Calculated properties

Q: What does hybrid DFT (HSE06) give for near-interfacial O_i defect in an a-SiO2/a-InGaZnO4 stack (0.4 Å into the amorphous InGaZnO4 from interface 2, bonded to 1 O + 1 Si at charge +1, bonded to 1 Si + 1 Zn at charge -2) (remark: one site in one model; a metastable level; the glass itself may hold the carrier; the defect moves or rebonds away from this site; this method missed its lab check)?
A: The defect level (0/-1) above E_V of a-InGaZnO4 is 2.09 eV, the conduction band minimum of amorphous InGaZnO4 minus the (0/-1) charge transition level is 0.53 eV, the defect level (0/-1) above E_V of a-SiO2 is 3.25 eV and the conduction band minimum of amorphous SiO2 minus the (0/-1) charge transition level is 4.22 eV.